Computed values

[ωB97M-V//r²SCAN+rVV10] HfCl₄ on an initially clean (101̄0) surface of AlN, molecularly adsorbed at 1.08 per nm² (remark: not checked against measurements): adsorption energy (negative if bound) = -5.31 eV
[ωB97M-V/SMD//B3LYP-D4] the second transition state in the aqueous cleavage of the In-N bond of In(OH)F(H2O)-NHIn(OH)2(H2O) (a cluster model of InN) by HCl, 3 further explicit waters, etchant at 1 mol/L, its parts already together, a path on which the metal first binds the new group; at this point: In-N breaks: In-N Wiberg bond order (bond to the leaving group) = 0.09, intrinsic atomic orbital charge on the central In = 1.49 e, intrinsic atomic orbital charge on the leaving N = -1.02 e
[HSE06 on r²SCAN geometries] amorphous Ga₂O₃, O atom (neighbours Ga at 1.86 Å (which has 3 O), Ga at 1.89 Å (4 O), Ga at 2.05 Å (5 O); 1.7 Å from the defect) at an O vacancy (charge +1; the missing O was bonded to 3 Ga; nearest metals Ga at 1.7 Å, Ga at 1.7 Å, Ga at 1.8 Å, Ga at 3.7 Å and Ga at 3.7 Å) (remark: not checked against measurements; a learned potential made the glass; this form is never the stable one in HSE06): isotropic ¹⁷O hyperfine coupling = -72.0 MHz, principal ¹⁷O hyperfine value (smallest in size) = -57.0 MHz, principal ¹⁷O hyperfine value (middle in size) = -57.0 MHz, principal ¹⁷O hyperfine value (largest in size) = -102 MHz
[r²SCAN-D4//ωB97X-D3(BJ)] gas-phase dissociation BF3(SMe2) → BF2(SMe2) + F (remark: not checked against measurements): bond dissociation energy at 0 K = 7.00 eV
[ωB97M-V without VV10//ωB97X-D3(BJ)] gaseous BiBr3, name: bismuth tribromide (remark: not checked against measurements): mean static electronic polarizability = 16.9 Å³
[PBEsol on r²SCAN geometries] interstitial Y in a-SiN:H with 20 at.% H, charge state 0, averaged over the lowest-energy site in each cell (remark: not checked against measurements; the glass is a bond-switching model; the guest binds to a flaw of the glass in some cells): solution energy (against bulk Y) = -0.90 eV, solution energy (against a free Y atom) = -5.51 eV
[hybrid DFT (HSE06)] substitutional Sn on the S site in freestanding 1T-SnS₂ monolayer (remark: a further charge may be stable): highest stable charge = 2 e, lowest stable charge = 0.00 e
[hybrid DFT (HSE06)] Mn_W + H adatom pair in a suspended 2H-WS₂ monolayer (remark: such sites, shapes and spins missed their lab check): Bader charge of the Mn atom (charge -1) = 1.15 e, distance from the H atom to its nearest neighbour, S (charge -1) = 1.35 Å, height of the H atom above the sheet's outer atomic plane (charge -1) = 1.09 Å, Bader charge of the H atom (charge -1) = 0.00 e, net spin moment (charge -2) = 4 μB, distance from the Mn atom to its nearest neighbour, S (charge -2) = 2.30 Å
[LC-ωPBE-D3(BJ)/SMD//B3LYP-D4] aqueous cleavage of the Si-N bond of Si(OPO(OH)2)(OH)2-NHSiH3 (a cluster model of nitride in phosphoric acid) by acid hydrolysis with H3O⁺, 3 additional explicit water molecules, 1 M etchant, associative mechanism (remark: this method missed its lab check; the change with temperature is unreliable; ωB97M-V's Si-N barriers are far below those from measured etch rates): log10 of the Eyring rate per bond in s⁻¹ (80 °C, 1 mol/L of etchant) = 7.6, log10 of the Eyring rate per bond in s⁻¹ (160 °C, 1 mol/L of etchant) = 6.5
[rev-vdW-DF2] BC* on mixed Ru/Si-terminated RuSi(110) (CsCl structure) (remark: the surface itself rearranges): shortest bond from adsorbate B to surface Si = 2.08 Å, shortest bond from adsorbate B to surface Ru = 2.13 Å, shortest bond from adsorbate C to surface Si = 1.90 Å, shortest bond from adsorbate C to surface Ru = 2.02 Å, B-C bond length within the adsorbate = 1.57 Å
[PBE0-D3(BJ)] gas-phase reaction Mo(NEtMe)4 → Mo(NHMe)(NEtMe)3 + C2H4: magnitude of the transition state's imaginary frequency = 444 cm-1, C-H distance in the transition state (breaking bond) = 1.816 Å, N-C distance in the transition state (breaking bond) = 1.541 Å, N-H distance in the transition state (forming bond) = 1.109 Å
[r²SCAN with HSE06 band edges] ZrO2 (P42/nmc), Rh on Zr's site (remark: such peaks were too low in GaN): emission peak if radiative (electron capture at charge 0) = 2.10 eV